1. borophosphosilicate glass with three B and two P to 14 Si (modelled as Si28B6P4O75), reaction B-O + NH3 → B-NH2 + H-O of one molecule with one B-O bond, at one 1.35 Å bond picked as typical, with the attacked B bonded to 3 O, and the leaving O to 1 B and 1 Si at an angle of 149° to the bond, in the product: r2SCAN+rVV10 (remark: the glass is a bond-switching model) Bader charge of the attacked B 2.39 e, Bader charge of the leaving O -1.50 e, Bader charge of the molecule's N -1.65 e, Bader charge of the transferred H 0.71 e